gaseous CH3C(CH3)NCHCH2 (10 Pa in 100 Pa of N2) was studied in unimolecular rate theory on ωB97M-V//PBE0-D3(BJ) (remark: this method missed its lab check on main-group rates; faster routes may be missing), where its log10 of the upper limit to the total single-step unimolecular decomposition rate in s⁻¹ at 100 °C equals -31.6, its log10 of the upper limit to the total single-step unimolecular decomposition rate in s⁻¹ at 200 °C equals -20.8, its log10 of the upper limit to the total single-step unimolecular decomposition rate in s⁻¹ at 300 °C equals -13.7, its log10 of the upper limit to the total single-step unimolecular decomposition rate in s⁻¹ at 400 °C equals -8.8 and its minimum possible temperature for the overall single-step unimolecular decomposition rate to reach 0.01 s⁻¹ equals 610 °C. Within unimolecular rate theory on ωB97M(2)//PBE0-D3(BJ), gaseous RhH(PF3)4 (10 Pa in 100 Pa of N2) (remark: the same calculation in ωB97M-V missed its lab check on main-group rates) is found to have a log10 of the upper limit to the total single-step unimolecular decomposition rate in s⁻¹ at 100 °C of 0.4, a log10 of the upper limit to the total single-step unimolecular decomposition rate in s⁻¹ at 200 °C of 4.5 and a minimum possible temperature for the overall single-step unimolecular decomposition rate to reach 0.01 s⁻¹ of 60 °C.